{"formula": "orthorhombic antipolar Hf0.5Zr0.5O2 (space group No. 61, Pbca) containing gallium on 12.5% of its cation sites and charge-balancing oxygen vacancies on 3.12% of its O sites", "case": "epitaxially strained to the (111) plane of the polar phase at +2% biaxial strain, in its own lowest-energy orientation, single Hf14Zr14Ga4O62 SQS", "xc": "r2SCAN meta-GGA", "remark": "not checked against measurements", "shortest lattice parameter of the pseudocubic cell [Å]": 5.052, "median of the three pseudocubic lattice parameters [Å]": 5.105, "pseudocubic long-axis length [Å]": 5.281}
{"formula": "4H-SiC", "sg": "P63mc", "case": "Si on C's site next to interstitial F, on the hexagonal site of C, net spin 1 μB at charge 0 and 0 μB at charge -1", "xc": "HISS", "remark": "one charge is never the lowest (negative U)", "generalized coordinate change ΔQ, charge states 0/-1 [amu^½ Å]": 1.55, "largest single-atom relaxation between charge states 0 and -1 [Å]": 0.22}
{"formula": "otherwise H-covered Si(001)-2×1", "case": "band of the Ge-H stretch of GeH bonded to three Si (one mode per cell) at the reacting site before the step Br* + H* → HBr(g) (at neighbouring atoms of two dimers in one row (Ge-Br and Ge-H)), 2.4 nm² cell", "xc": "GGA-PBEsol", "remark": "not checked against measurements", "integrated IR absorption intensity per cell, polarised along the surface normal [km/mol]": 14}
{"formula": "amorphous HfO2 with 2 F substituted for each O at 0.8 per nm², from the bare surface", "case": "recoil ejection of HfF from the surface, single trajectory, E_recoil = 20.49 eV, HfF with its bridging ligands kicked collectively along the outward normal, 5 Hf–O + 1 F–Hf bonds to the surface, Hf depth 1.08 Å below the top atom, cell area 1.19 nm², 0 K, leaving fragment = kicked atoms + ligands still attached − any lost", "xc": "r2SCAN molecular dynamics", "remark": "a learned potential made the glass", "surface-normal kinetic energy of the escaping fragment at 13.28 fs [eV]": 17.98, "surface-normal kinetic energy of the escaping fragment at 24.21 fs [eV]": 15.59, "surface-normal kinetic energy of the escaping fragment at 37.84 fs [eV]": 13.19, "surface-normal kinetic energy of the escaping fragment at 51.91 fs [eV]": 11.20, "surface-normal kinetic energy of the escaping fragment at 67.86 fs [eV]": 9.49, "surface-normal kinetic energy of the escaping fragment at 85.69 fs [eV]": 6.59}